{"compound": "dissociative step Si2H6* → 2 SiH3* on the Si-terminated NbSi2(10-12) slab precovered to 9.1 Cl nm⁻²", "system": "slab cell with a surface area of 1.53 nm²", "method": "harmonic transition-state theory on optB88-vdW//rev-vdW-DF2", "remark": "the same calculation in rev-vdW-DF2 missed its lab check on clean surfaces' barriers; the surface itself rearranges; the layer rearranges into a lower form than its reference; an adsorbed state may be short-lived; it may split as it lands; the layer has a lower arrangement that the search missed; counts from the reactant's rearranged layer; the top may be too high, as its layer is in a higher form than the reactant's; the search may have missed a lower arrangement of the layer; may include a further rebuilding of the surface; getting through the layer probably has a higher barrier; only an estimate, as no saddle converged", "log10 kf(200 °C) in s⁻¹": -7.5, "log10 kf(300 °C) in s⁻¹": -4.5, "log10 kf(400 °C) in s⁻¹": -2.4}
{"compound": "transition state of the gas-phase protolysis Ti(CH3)2Cp2 + HCOOH → Ti(HCOO)(CH3)Cp2 + CH4", "system": "reaction path with 2S+1 = 1", "method": "ωB97X-D3(BJ)", "bond-breaking Ti···C distance [Å]": 2.28, "MBO(Ti–C) for the breaking bond": 0.73, "bond-breaking H···O distance [Å]": 1.34, "MBO(H–O) for the breaking bond": 0.34, "Ti-O distance (forming bond) [Å]": 3.27, "MBO of the forming Ti–O bond": 0.07}
{"compound": "Ge–O bond cleavage in Ge(OH)3-OSiH3 (a cluster model of SiGe oxide) by H3PO4 in aqueous solution", "system": "2 extra explicit H2O, [etchant] = 1 M, second alternative to the lowest path found, associative", "method": "LC-ωPBE-D3(BJ)/SMD//B3LYP-D4", "remark": "this method missed its lab check", "Gibbs free energy barrier at 25 °C (largest rise from the reactants or any preceding minimum) [kJ mol⁻¹]": 47.4}
{"compound": "monoclinic ZrO2", "space_group": "P21/c", "system": "Ru on Zr's site, charge -3, spin 1/2, about C1 symmetry, nucleus: O with 1 Ru at 1.98 Å and 2 Zr at 1.98 to 2.08 Å, 1.98 Å from the atom with the most spin", "method": "PBEsol on HSE06 geometries", "remark": "this charge is never the stable one", "isotropic ¹⁷O hyperfine constant A_iso [MHz]": -0.76, "uniaxial hyperfine constant b of the oxygen-17 nucleus (A∥ = a + 2b) [MHz]": -11.0, "¹⁷O nuclear quadrupole coupling e²Qq/h [MHz]": -2.33, "Voronoi spin population of the atom [electrons]": 0.077}
{"compound": "amorphous SiO2 with a surface OH density of 4.1 nm⁻²", "system": "band of the bend of OH bonded to Si (mixed with the Si-O stretch of OH bonded to Si; the lower in wavenumber of 2 such; 2 modes per cell) at the reacting site after the step O-H* + SiMe3Cl → O-SiMe3* + HCl, 1.5 nm² per periodic cell", "method": "DFT (PBEsol)", "remark": "not checked against measurements; one small patch, and a learned potential made the glass; the product may have lower forms; rough, from few k-points", "absolute IR intensity A per cell (E ∥ surface, both directions summed) [km/mol]": 690}
{"compound": "fluorinated wurtzite ZnO(10-10), with 11.9 F per nm²", "system": "Cl atom (bonded to Hf, and to 2 Zn of the surface) of intact adsorbed HfCl4, coverage 0.75 per nm²", "method": "r²SCAN+rVV10", "remark": "the surface is metastable, as it has a lower form; at best metastable, as a reacted form is lower; a bond of the surface opens", "internuclear distance of the chlorine-hafnium bond [Å]": 2.67, "shortest Cl–Zn bond length to the surface [Å]": 2.41, "longest Cl–Zn(surf) bond length [Å]": 2.51, "vertical offset Δz from the highest non-H atom of the pre-adsorption surface [Å]": 0.4}
{"compound": "amorphous Ga2O3", "system": "O atom (neighbours Ga at 1.91 Å (which has 5 O), Ga at 1.92 Å (4 O), Ga at 1.96 Å (4 O); 2.16 Å from the defect) at an O vacancy (charge +2; the missing O was bonded to 3 Ga; nearest metals Ga at 1.9 Å, Ga at 2.4 Å, Ga at 2.7 Å, Ga at 3.0 Å and Ga at 3.2 Å)", "method": "r²SCAN with half a core hole", "remark": "such values missed their lab check; a learned potential made the glass", "O K-edge XANES onset shift (same atom, with defect minus without) [eV]": 0.34, "shift of the intensity-weighted mean energy of the O K-edge absorption vs. the same atom with the defect absent [eV]": 0.04}
{"compound": "an O vacancy with added Cl near the interface of HfO2 on Si(001)", "system": "0.3 Å into the amorphous HfO2 from interface 1, the upper (001) face of Si against HfO2", "method": "HSE06 hybrid DFT", "remark": "one site in one model", "total spin magnetisation in charge state -1 [μ_B]": 0.00, "nearest-neighbor distance of the Cl atom, to Hf, charge state -1 [Å]": 2.673, "intrinsic atomic orbital (IAO) partial charge of Cl in charge state -1 [e]": -0.40}